BEEF-vdW predicts that intermetallic SrHg2InBi in C2/m, monoclinic (+2% biaxial strain in the (010) plane, other dimensions held) has a strain energy of 4.258 meV per atom and a mean in-plane stress σ∥ (positive = tensile) of 1.025 GPa.

SevenNet-0 (machine-learned potential) gives minium (Pb3O4) (-1% biaxial strain in the (100) plane) a strain energy of 0.497 meV per atom and a mean in-plane stress σ∥ (positive = tensile) of -0.424 GPa.